W at the (20-21)[1-210] symmetric tilt grain boundary in hcp Ru, substituting on the most open Ru site, one solute atom per 0.72 nm² | DFT-r2SCAN (remark: this method missed its lab check) | segregation energy relative to a substitutional site in bulk Ru (negative = favorable segregation) -0.20 eV